According to HSE06, on r2SCAN's cells, Sr2Fe(CN)2 (space group Ibam) has a linear pressure coefficient of E_g from HSE06 of -1.0 meV per GPa and a HSE06 band gap volume deformation potential of 0.11 eV.